First-principles data

PBEsol gives the band of the Si-Ge stretch of GeH3 bonded to Si (mixed with the motion of the slab's own bonds; one mode per cell) at the reacting site after the step GeH4(g) → GeH3* + H* (at the two atoms of one dimer (bare Si and bare Si)) on clean Si0.5Ge0.5(001)-2×1 (2.5 nm² per periodic cell) (remark: the product may have lower forms) a harmonic wavenumber of 406 cm-1.

RPBE//r2SCAN+rVV10 predicts that the reaction WF6 → WF5* + F* (dissociative adsorption) on Mo(110) clean surface (in-plane supercell area 1.12 nm²) (remark: not checked against measurements) has a reaction energy (from the separated reactants to the product, at the best site found) of -1.66 eV.

ωB97M-V//ωB97X-D3(BJ) predicts that the homogeneous gas reaction in which Rh(CH$_2$CHCH$_2$)(CO)$_2$ oxidatively adds Si$_2$H$_6$ to afford Rh(CH$_2$CHCH$_2$)(SiH$_3$)$_2$(CO)$_2$ has a Eckart tunneling factor at the highest transition state (100 °C) of 1, a Eckart tunneling factor at the highest transition state (200 °C) of 1, a Eckart tunneling factor at the highest transition state (300 °C) of 1 and a Eckart tunneling factor at the highest transition state (400 °C) of 1.

optB88-vdW//rev-vdW-DF2 predicts that the Nb(CH$_3$)$_3$Cl$_2$ + SiCl$_3$ → Nb(CH$_3$)$_3$Cl + SiCl$_4$ reaction with all species adsorbed on Si-terminated NbSi$_2$(10$\bar{1}$2) (remark: this method puts whole depositions too far uphill) has a reaction energy (each species adsorbed separately) of 0.60 eV.

LAK on r2SCAN geometries gives an O atom (of a hydroxyl; neighbours Ga at 1.95 Å (which has 4 O), Ga at 1.99 Å (5 O); H at 0.977 Å; 0.98 Å from the defect) at interstitial H (charge +1; as a hydroxyl; nearest metals Ga at 2.5 Å, Ga at 2.5 Å, Zn at 2.6 Å, Zn at 2.9 Å and Ga at 3.1 Å) in amorphous Ga-Zn oxide (Ga:Zn = 5:1) (remark: such values missed their lab check; a learned potential made the glass) a quadrupole coupling C_Q of ¹⁷O of -6.42 MHz and a field-gradient asymmetry η of 0.74.

r2SCAN+rVV10 predicts that antipolar orthorhombic (Pbca) HfO2 with Zr on 50% of the cation sites, with the dopants filling adjacent cation planes in turn, normal to the polar phase's c axis (stress-free, Hf16Zr16O64 cell) has a mean Bader charge of Zr of 2.69 e, a mean Bader charge of Hf of 2.73 e and a mean Bader charge of O of -1.36 e.

HSE06+rVV10 on r2SCAN+rVV10 geometries gives one Cr atom on free-standing monolayer h-BN with a single B vacancy, at 4% biaxial tension (remark: the same calculation in r2SCAN+rVV10 missed its lab check) a binding energy (at its deepest site, against the free atom, positive if bound) of 9.17 eV, an energy relative to the free atom (at the transition state for passing through) of -8.54 eV, an energy relative to an adatom on the pristine sheet (at its deepest site) of -8.96 eV and an energy relative to an adatom on the pristine sheet (at the transition state for passing through) of -8.32 eV.

ωB97M-V//ωB97X-D3(BJ) gives gaseous CoCp(NH3) (name: ammine(cyclopentadienyl)cobalt) (remark: not checked against measurements) a vertical ionization energy of 5.74 eV and an adiabatic ionization energy of 5.77 eV.

RPBE predicts that PH$_3$ on unpassivated, bare Ir(111) (associative (non-dissociative) adsorption at 0.98 nm⁻²) (remark: the same calculation in r2SCAN+rVV10 missed its lab check; at best metastable, as a reacted form is lower in r2SCAN+rVV10) has an adsorption energy (negative if bound) of -1.28 eV.

transition-state theory on rev-vdW-DF2//r2SCAN+rVV10 (no better than guessing on published processes) predicts that the initial uptake of HfCl4 with no inhibitor on bare Cu(111) versus bare amorphous HfO2 (at 10 Pa precursor) (remark: this method missed its lab check on sticking probabilities; first steps on ideal surfaces, not a film's selectivity; one patch of a glass that a learned potential made; the limits are for a further step that takes 1 s or no time; this approach missed its lab check on selectivity; uptake on bare HfO2 may be too high) has a lower limit of log10 of the uptake rate on Cu(111) over that on bare HfO2 (150 °C) of -8.8, a lower limit of log10 of the uptake rate on Cu(111) over that on bare HfO2 (250 °C) of -10.2, a lower limit of log10 of the uptake rate on Cu(111) over that on bare HfO2 (350 °C) of -11.1, a upper limit of log10 of the uptake rate on Cu(111) over that on bare HfO2 (150 °C) of 0.0, a upper limit of log10 of the uptake rate on Cu(111) over that on bare HfO2 (250 °C) of 0.0 and a upper limit of log10 of the uptake rate on Cu(111) over that on bare HfO2 (350 °C) of -0.1.

r2SCAN+rVV10 gives 1H-WSe$_2$ monolayer, free-standing, with one top-side Se point vacancy and one Ni atom (remark: not checked against measurements; the path crosses beside the opening) a barrier to pass through the sheet from where it lands (from above) of 2.89 eV and a barrier to pass through the sheet from where it lands (from below) of 1.16 eV.

HSE06 on r2SCAN geometries gives a Zn atom (bonded to 4 O; 2.35 Å from the defect) at interstitial H (charge -1; as a hydroxyl; nearest metals Zn at 2.3 Å, Zn at 2.4 Å, Ga at 2.5 Å, In at 2.7 Å and In at 3.0 Å) in amorphous In-Ga-Zn oxide (In:Ga:Zn = 1:2:1) (remark: such values missed their lab check; a learned potential made the glass; metals trap two of the electrons, and in HSE06 such forms are almost never as stable as charge +1) a quadrupole coupling C_Q of ⁶⁷Zn of 22.8 MHz.

PBEsol predicts that the band of the antisymmetric C-H stretch of CH3 bonded to Si (6 modes per cell) at the reacting site after the step O-H* + SiMe3(NMe2) → O-SiMe3* + HNMe2 on hydroxylated MgO(111), with 13.1 bridging OH per nm² (0.9 nm² cell) (remark: not checked against measurements; the product may have lower forms; rough, from few k-points) has an infrared intensity (per cell, summed over both in-plane directions) of 120 km/mol.

RPBE//rev-vdW-DF2 gives splitting of (CH3)2NNH2* into co-products N(CH3)2* and NH2* on the (0001) face of ruthenium (remark: not checked against measurements) a reaction energy (each species adsorbed separately) of -1.33 eV.

rev-vdW-DF2 predicts that the reaction Ti(N(CH3)2)2Cl2* + H* → Ti(N(CH3)2)2Cl* + HCl* on Si-terminated C54-TiSi2(111) (remark: this method missed its lab check) has an activation barrier from the separately adsorbed reactants of 1.86 eV.

r2SCAN predicts that the Pt-H pair (Pt$_\text{Si}$–H$_\text{i}$) in Si (charge -1, C1 but nearly Cs symmetry, local vibrational mode: the highest of 3, mainly a stretch of Pt-H) (remark: the ground state's spin is unsure) has an anharmonic fundamental wavenumber (along this mode alone) of 1901 cm-1, an anharmonic first-overtone wavenumber of 3692 cm-1, an anharmonic fundamental wavenumber (with D in place of H) of 1370 cm-1, an anharmonic H/D wavenumber ratio of 1.387 and an anharmonic change of the wavenumber (from the harmonic one) of -5.5 %.